When beta-silicon tetrabromide is calculated with DFT-HSE06, the computed minimum direct band gap is 5.392 eV.
We ran DFT (LDA) on gallium arsenide (GaAs) (P6₃mc) (lattice parameters set to GaP values) and found that its computed minimum direct band gap is 1.104 eV. As measured, unstrained GaAs (sphalerite, F-43m) has a band gap of 1.43 eV (at Γ).
When BaSrZr₂O₆ (P4/mmm) is calculated with LAK, the computed minimum direct band gap is 4.206 eV.
When HfGeSiO₆ (P2) is calculated with mBJ, the computed minimum direct band gap is 7.408 eV.
When BaCaTi2O6 (P4/mmm) (on the lattice of BaSrTi2O6) is calculated with PBEsol+U, the computed minimum direct band gap is 2.327 eV.
We ran DFT-PBEsol on a free-standing 2D crystal of WMoS₄ and found that its computed minimum direct band gap is 1.806 eV.
We ran DFT-PBEsol on a free-standing 2D crystal of In₂GaAlSe₆ and found that its computed minimum direct band gap is 1.146 eV.
We ran HSE03 on Sr2TiSnO6 (I4/m) (remark: doubtful: the step to a band edge, which was taken from another method's bands, may not hold here) and found that its computed minimum direct band gap is 4.191 eV.
We ran HSE06+D3(BJ) on a free-standing 2D crystal of GeAsSe (biaxial in-plane strain ε = +2%) and found that its computed minimum direct band gap is 2.632 eV.
When ScInN₂ (R-3m) (+1.5% uniaxial strain parallel to [0001]) is calculated with PBEsol0, the computed minimum direct band gap is 3.957 eV.
When Zr₄SSe₇ (Pm) is calculated with HSE06@PBE, the computed minimum direct band gap is 1.233 eV.
When LiAgTaNbO₆ (R3) (-1% uniaxial strain parallel to [1-100]) is calculated with HSE06@PBE, the computed minimum direct band gap is 4.036 eV.